DFT results

compound & case & method & remark & result \\
\hline
amorphous 10:1:1 indium-gallium-zinc oxide & O atom (bonded to 4 In at 2.11 to 2.24 Å), defect-free quenched configuration #2 & HSE06 on r2SCAN geometries & such values missed their lab check; a learned potential made the glass & C_Q(¹⁷O) 1.63 MHz \\
the reactant complex of the gas-phase protolysis TiF4 + N2H4 → Ti(NH2NH)F3 + HF & singlet & ωB97X-D3(BJ) & - & H-F bond distance (bond that forms during the reaction) 2.18 angstrom; H–F Mayer BO (bond made in the reaction) 0.02 \\
bare Mo(110) & H2 adsorbed on a full inhibitor layer of diethyl sulfide (bound by Et2S → C2H5S* + C2H5*; 2.6 per nm²), 1.54 nm² cell & r2SCAN+rVV10 & the reference surface relaxed to a lower form & change in the cell's dipole moment on adsorption (positive if its positive end points outward) 0.00 e Å; work function change upon adsorption 0.01 eV; zero-point energy correction to the adsorption energy 0.03 eV; molar entropy of adsorption (harmonic) at 250 °C and 1 bar -53 J/(mol K) \\
copper (111) surface with adsorbed CN & lateral cell area: 0.9 nm² & rev-vdW-DF2 & a forced packing, past saturation & work function for an areal density of 14.4 adsorbates per nm² 9.51 eV; mean Bader charge per adsorbate at 14.4 per nm² -0.38 e \\